Calculated properties

GGA-PBEsol predicts that InGa5Al2P6Sb2 (Pm) has an energy of mixing from In3AlP3Sb and Ga3AlP3Sb in the R3m structure of 23.85 meV/atom.